Computed values

| Crystal | Space group | Functional | Shear modulus [GPa] | Young's modulus E [GPa] |
|---|---|---|---|---|
| Ga₂Ge₂SeS | #160 | r2SCAN+rVV10 | 25 | 62 |
| ZrVC₂ | #166 | DFT-r2SCAN | 188 | 456 |